First-principles data

Crystal & Symmetry & Theory & Wavelength at the reflectance minimum [nm] & R_min at the reflectivity dip [%] \\
\hline
YIrP & I41md & r²SCAN & 570 & 45 \\